We ran r2SCAN+rVV10 on Cs2KAcI6 (P21/c) and found that its cell volume per atom is 50.4 Å³/atom.
When Ni2AlSi (P21) is calculated with PBE, the magnetic moment is 0.00 μ_B/atom.